DFT results

Mg2RhAl6 in P-3m1, trigonal
functional: DFT (r2SCAN)
volume-normalised absorption cross-section of a small spherical particle in water over 400–700 nm: 11 μm²/μm³
volume-normalised absorption cross-section of a small spherical particle in water over 700–1350 nm: 3.3 μm²/μm³

La4O in Pm-3m, cubic
functional: r2SCAN+rVV10
intensity reflection coefficient at 450 nm: 71 %
intensity reflection coefficient at 550 nm: 70 %
intensity reflection coefficient at 633 nm: 73 %
intensity reflection coefficient at 650 nm: 74 %

Li2Co(CO3)(SO4) in P21/m
functional: r2SCAN+U
mean atomic volume: 11.4 A^3/atom

Rh2AuSn4 in R-3m, rhombohedral
functional: DFT (r2SCAN)
mean atoms-in-molecules (AIM) basin volume for Rh: 20.1 Å3
mean atoms-in-molecules (AIM) basin volume for Au: 24.0 Å3
mean atoms-in-molecules (AIM) basin volume for Sn: 20.7 Å3

InGa5Sn4 in P4/mmm
functional: DFT (r2SCAN)
imaginary part of the dielectric constant due to interband transitions at 0.5 eV: 142
imaginary part of the dielectric constant due to interband transitions at 0.75 eV: 78
imaginary part of the dielectric constant due to interband transitions at 1 eV: 47
imaginary part of the dielectric constant due to interband transitions at 1.25 eV: 35
imaginary part of the dielectric constant due to interband transitions at 1.5 eV: 27
imaginary part of the dielectric constant due to interband transitions at 2 eV: 19

FeTiAsO6 in P-31c
functional: r2SCAN+U
number of 4p electrons per arsenic atom in filled states: 1.1
band center ε_4p − E_VBM of occupied As states: -5.56 eV
number of 2p electrons per oxygen atom in filled states: 5.0
band center ε_2p − E_VBM of occupied O states: -2.69 eV

TlAsTe2 in R3m, rhombohedral
functional: r2SCAN+rVV10
conduction-band effective mass: 0.18 m_0

SmMgIn in P-62m, hexagonal
functional: DFT (r2SCAN)
number of 5d electrons per samarium atom in filled states: 2.2
occupied Sm 5d band centre relative to EF: -1.73 eV
number of 5s electrons per indium atom in filled states: 1.3
occupied In 5s band centre relative to EF: -5.87 eV
number of 5p electrons per indium atom in filled states: 3.1
occupied In 5p band centre relative to EF: -1.82 eV